Compound & Space group & Theory & Remark & Formation energy [eV/atom] \\
\hline
Zr2Cu3 intermetallic & P4/nmm, tetragonal & r2SCAN+SOC & - & -0.13 \\
HfRuRhGa & F-43m & DFT-LDA & - & -0.82 \\
PtAu2In intermetallic & I-4m2, tetragonal & AM05 & - & -0.20 \\
V6N2O & P-31m & r2SCAN+rVV10 & - & -1.18 \\
HfVW2 intermetallic & Cmmm, orthorhombic & MACE-MPA-0 (machine-learned potential) & - & 0.07 \\
CdHgTe2 & R3m & HSE & - & -0.44 \\
Zr4CuZn intermetallic & P4/mmm, tetragonal & OFR2 & - & -0.16 \\
LaZrNi2Ge2 & P-3m1 & DFT-LDA & - & -0.82 \\
ordered TiPtGe0.75Si0.25 & Amm2, orthorhombic & r2SCAN+SOC & doubtful: it includes the strain energy of another functional's geometry & -1.00 \\
β-Lu2O7Si2 & - & optB88-vdW & - & -3.50 \\
Ca2Na2SeTeF2 & P4mm & SevenNet-0 (machine-learned potential) & - & -2.18 \\
Ca2PbSe2SrTe2 & P2/m, monoclinic & GGA-PBEsol & - & -1.45 \\